{"compound": "NbIr₃", "space_group": "P6₃/mmc, no. 194", "method": "HSE", "near-Fermi-level density of states (DOS, window half-width ≈ 0.2 eV) [states/eV per atom]": 0.268, "Hill-averaged shear modulus G_H [GPa]": 219.5, "modulus of elasticity (Hill average) [GPa]": 546.5, "C11 [GPa]": 668.1, "C12 [GPa]": 206.3, "C13 [GPa]": 184.0}
{"compound": "WZrSTe₃", "space_group": "P3m1, no. 156", "method": "HSE", "remark": "doubtful: it includes the strain energy of another functional's geometry", "enthalpy of formation [eV per atom]": -0.48}
{"compound": "In3AlNSb3", "space_group": "P3m1", "system": "on the lattice of In3AlNAs3", "method": "HSE", "near-Fermi-level density of states (DOS, window half-width ≈ 0.2 eV) [states/eV per atom]": 0.098}
{"compound": "Ag₃AsS₄ (silver thioarsenate)", "space_group": "Pmn2₁, no. 31", "method": "PBEsol+D3(BJ)", "calculated band gap E_g [eV]": 0.39}